## SnCoLa2O6 (space group P21/c)
r2SCAN+U results
bulk modulus B: 156 GPa

## Pt2ZnAl (space group I4/mmm)
DFT (r2SCAN) results
bulk modulus B: 205 GPa

## PdGeSe (space group Pca21)
r2SCAN+rVV10 results
bulk modulus B: 114 GPa

## Gd6IrAg2 (space group P-62m)
DFT (r2SCAN) results
bulk modulus B: 56 GPa